near-interface oxygen vacancy in the a-HfO$_2$/a-In$_3$GaZn$_2$O$_8$ stack with 2 La substituted for 2 Hf next to the vacancy, distance from interface 1 into the amorphous HfO$_2$: 0.1 Å; HISS (remark: one site in one model; the same calculation in HSE06 missed its lab check); +2/0 CTL referenced to the VBM of amorphous In$_3$GaZn$_2$O$_8$ 1.44 eV
oxygen-vacancy–nitrogen complex near the interface of an amorphous Al$_2$O$_3$ film on amorphous In$_3$GaZn$_2$O$_8$, distance from interface 2 into the amorphous In$_3$GaZn$_2$O$_8$: 6.7 Å; HISS (remark: one site in one model; one charge is only metastable; the glass itself may hold the carrier; includes a wider rearrangement of the stack; the same calculation in HSE06 missed its lab check); +1/0 CTL referenced to the VBM of amorphous In$_3$GaZn$_2$O$_8$ 3.24 eV